Simulation summary

Task: estimate the PBEsol result for Y2Sc3N5 [Immm].
Answer: ΔHf -1.96 eV per atom

Q: What does PBE give for MoSeTe [P-6m2] (remark: doubtful: it includes the strain energy of another functional's geometry)?
A: The ΔHf is -0.39 eV per atom.